Computed values

HSE06 predicts that HfCu₂ (space group P6/mmm) has a mean density of states in a window of roughly ±0.2 eV centred on EF of 0.335 states/eV per atom and an average band velocity magnitude at EF of 5.693 10⁵ m/s.
r²SCAN gives a (100) thin film of ZrPd₂Zn₂ (thickness ≈ 11 Å, indices referred to the ordered cell) a mean density of states in a window of roughly ±0.2 eV centred on EF of 0.669 states/eV per atom.
HSE06 predicts that the (100) surface of Ta8Ag (space group I4/mmm) (9.6 Å film) has a mean density of states in a window of roughly ±0.2 eV centred on EF of 0.725 states/eV per atom.
HSE03 predicts that Hf₂TiCrN₄ (space group I4̄m2) has a mean density of states in a window of roughly ±0.2 eV centred on EF of 0.289 states/eV per atom, a spin polarisation near the Fermi level of 16.37 % and a maximum spin magnetic moment on a single atom of 2.980 Bohr magnetons.
r²SCAN predicts that a (100) thin film of NbFe₄B₂ (thickness t ≈ 8 Å (ordered-cell indices), Os substitution at the outermost Fe sites) (remark: doubtful: the cells may be in different spin or electronic states, so their differences needn't come from the stated change) has a mean density of states in a window of roughly ±0.2 eV centred on EF of 0.928 states/eV per atom.
rMS-RPBEl predicts that the (110) surface plane of SnCoGe (space group F4̄3m) (18.7-Å-thick slab) (remark: doubtful: the k-mesh, or the interpolation on it, may be too coarse) has a mean density of states in a window of roughly ±0.2 eV centred on EF of 0.586 states/eV per atom.
r²SCAN predicts that Rh₃CoGa₄ (space group P4/mmm) has a mean density of states in a window of roughly ±0.2 eV centred on EF of 0.279 states/eV per atom, a spin polarisation near the Fermi level of 31.55 % and a maximum spin magnetic moment on a single atom of 1.086 Bohr magnetons.
HSE06 gives the (110) surface plane of HfZr₄N (space group P1̄) (7.4-Å-thick slab) a mean density of states in a window of roughly ±0.2 eV centred on EF of 0.690 states/eV per atom.
HSE06 predicts that the (112̄0) surface plane of CaPtAs (space group P6̄m2) (8.4-Å-thick slab) has a mean density of states in a window of roughly ±0.2 eV centred on EF of 0.328 states/eV per atom.
LDA gives the (010) surface plane of Ni₄GeSi₃ (space group Pmn2₁) (10.4-Å-thick slab) (remark: doubtful) a mean density of states in a window of roughly ±0.2 eV centred on EF of 0.393 states/eV per atom.
r2SCAN+rVV10 gives the (100) surface plane of CaCo₂Si₂N (space group I4/mmm) (7.4-Å-thick slab) a mean density of states in a window of roughly ±0.2 eV centred on EF of 0.536 states/eV per atom.
r²SCAN gives the (100) surface plane of LaCuZnGa₂ (space group I4̄m2) (8.5-Å-thick slab) a mean density of states in a window of roughly ±0.2 eV centred on EF of 0.605 states/eV per atom.
PBEsol predicts that CrIr (space group Pmma) has a mean density of states in a window of roughly ±0.2 eV centred on EF of 0.842 states/eV per atom.
HSE06 gives the (110) surface plane of Sr₂Ca (space group I4/mmm) (11.6-Å-thick slab) a mean density of states in a window of roughly ±0.2 eV centred on EF of 1.076 states/eV per atom.
BEEF-vdW predicts that the (100) surface plane of Fe₂IrRh₆ (space group C2/m) (12.4-Å-thick slab) has a mean density of states in a window of roughly ±0.2 eV centred on EF of 1.383 states/eV per atom, a spin polarisation near the Fermi level of 12.69 % and a maximum spin magnetic moment on a single atom of 2.946 Bohr magnetons.
LDA predicts that the (010) surface plane of W₂GeSi₃ (space group Immm) (7.9-Å-thick slab) has a mean density of states in a window of roughly ±0.2 eV centred on EF of 0.555 states/eV per atom.
optPBE-vdW gives the (110) surface plane of Ag₄CuIn (space group P4/mmm) (8.4-Å-thick slab) a mean density of states in a window of roughly ±0.2 eV centred on EF of 0.396 states/eV per atom.
PBEsol gives the (001) surface plane of MnRhP (space group Pnma) (10.5-Å-thick slab) a mean density of states in a window of roughly ±0.2 eV centred on EF of 0.446 states/eV per atom, a spin polarisation near the Fermi level of -0.93 % and a maximum spin magnetic moment on a single atom of 3.459 Bohr magnetons.
PBEsol gives Ta2WMo (space group P4mm) a mean density of states in a window of roughly ±0.2 eV centred on EF of 0.588 states/eV per atom and an average band velocity magnitude at EF of 7.333 10⁵ m/s.
r2SCAN+SOC predicts that the (100) surface of WTi3C4 (space group I4/mmm) (10.7 Å film) has a mean density of states in a window of roughly ±0.2 eV centred on EF of 0.274 states/eV per atom.
PBEsol predicts that the (10-10) surface of La3Sb2S (space group P-3m1) (7.7 Å film) has a mean density of states in a window of roughly ±0.2 eV centred on EF of 0.698 states/eV per atom.
r²SCAN predicts that Mo₂P₃As (space group Cm) has a mean density of states in a window of roughly ±0.2 eV centred on EF of 0.158 states/eV per atom.
LDA gives the (110) surface plane of Ti₂WRh (space group P4/mmm) (4.4-Å-thick slab) a mean density of states in a window of roughly ±0.2 eV centred on EF of 1.444 states/eV per atom.
LDA gives the (110) surface plane of Ba₂Cd (space group I4/mmm) (14.8-Å-thick slab) a mean density of states in a window of roughly ±0.2 eV centred on EF of 1.185 states/eV per atom.
PBEsol predicts that the (100) surface plane of Ta₇Nb (space group I4/mmm) (9.3-Å-thick slab) (remark: doubtful) has a mean density of states in a window of roughly ±0.2 eV centred on EF of 1.380 states/eV per atom.
HISS+SOC predicts that the (001) surface of HfZrBi (space group Pnma) (14.2 Å film) has a mean density of states in a window of roughly ±0.2 eV centred on EF of 0.688 states/eV per atom.
HSEsol predicts that a (010) film of Mn2Rh3Ge (about 13 Å thick (on the ordered crystal's own axes), with Re for the outermost Mn) has a mean density of states in a window of roughly ±0.2 eV centred on EF of 0.256 states/eV per atom, a spin polarisation near the Fermi level of 19.03 % and a maximum spin magnetic moment on a single atom of 4.207 Bohr magnetons.
HSE06 predicts that the (111) surface plane of UIr₃ (space group Pm3̄m) (6.9-Å-thick slab) has a mean density of states in a window of roughly ±0.2 eV centred on EF of 0.671 states/eV per atom.
r²SCAN predicts that the (001) surface plane of LaZrCu (space group Cmcm) (4.9-Å-thick slab) has a mean density of states in a window of roughly ±0.2 eV centred on EF of 1.400 states/eV per atom.
PBEsol+SOC predicts that the (001) surface plane of HoAu₂ (space group I4/mmm) (4.5-Å-thick slab) (remark: doubtful) has a mean density of states in a window of roughly ±0.2 eV centred on EF of 1.370 states/eV per atom.
r²SCAN gives V₃Mo₂Ru (space group P4/mmm) a mean density of states in a window of roughly ±0.2 eV centred on EF of 0.652 states/eV per atom.
HSE06 gives Co3Ga2Al2 (space group R-3m) a mean density of states in a window of roughly ±0.2 eV centred on EF of 0.498 states/eV per atom.